Calculated properties

| Crystal | System | Theory | Electronic density of states near the Fermi level (within about 0.4 eV) [states/eV per atom] |
|---|---|---|---|
| Bi2Te3-type indium sesquitelluride | Se_Te defect (6-fold site), 1 in 21 | SG4 | 0.368 |